SiH3 adsorbed on a (211) iridium surface already carrying 1.6 acetylacetonate groups per square nanometer (1.82 nm² cell, acac: acetylacetonate) was studied in rev-vdW-DF2 (remark: this method missed its lab check on clean surfaces; a bond is so stretched that an adsorbate may be little more than its pieces; the layer rearranges into a higher form than its reference, and a lower one may exist; an adsorbed state may be short-lived; the layer has a lower arrangement that the search missed; the search may have missed a lower arrangement of the layer), where its reaction energy of formation from gaseous SiH4 and gaseous H2 equals -2.12 eV.
Within HSE06, F_i in amorphous InGaZnO4 (site where it relaxes to a fluoride ion in the -1 charge state, d(F–Zn) = 1.98, 2.10, 2.28 Å, EF = EC, μ_F = ½E(F2)) (remark: a learned potential made the glass; not checked against measurements; one site in one model) is found to have an E^f (q = -1) of -3.43 eV.
Within r2SCAN+rVV10//rev-vdW-DF2, Ti(HCl)(NH2)CpCl2 adsorbed on N/Ti-terminated TiN(100) (remark: the same calculation in rev-vdW-DF2 missed its lab check; some starts fell apart, so it may be short-lived) is found to have a formation energy (reference states: Ti(s), CH4(g), HCl(g), NH3(g), H2(g)) of -0.63 eV.
CHCCHCHCC adsorbed on Al-terminated D023-ZrAl3(110) was studied in RPBE//rev-vdW-DF2 (remark: the same calculation in rev-vdW-DF2 missed its lab check), where its reaction energy of formation from gaseous CH4 and gaseous H2 equals 9.55 eV.